Computed values

Crystal	Symmetry	Case	Functional	Result	experiment
orthorhombic PtPd2Ni3Si3	Amm2, orthorhombic	under biaxial strain of +1.6% in the (010) plane	r2SCAN meta-GGA	electronic density of states near the Fermi level (within about 0.2 eV) 0.244 states/eV per atom	-
cubic Cu3SbS4	I-43m, cubic	-	LAK	calculated smallest direct gap 1.155 eV	Cu3SbS4 (famatinite, I-42m): band gap = 0.74 eV (298 K)